1. I4mm Pb2ZrTiO6(110) [perovskite (100)] with an Im-3m Ta(110) overlayer: r²SCAN+rVV10 shortest interatomic distance across the interface 2.04 Å, interfacial dipole 1.91 eV
2. Y0.5Bi0.5ScO3/AgNbO3 on SrTiO3(001): a dielectric-dependent hybrid + SOC valence band offset (Y0.5Bi0.5ScO3 relative to AgNbO3) 0.177 eV, theoretical band gap of Y0.5Bi0.5ScO3 4.16 eV, theoretical band gap of AgNbO3 2.18 eV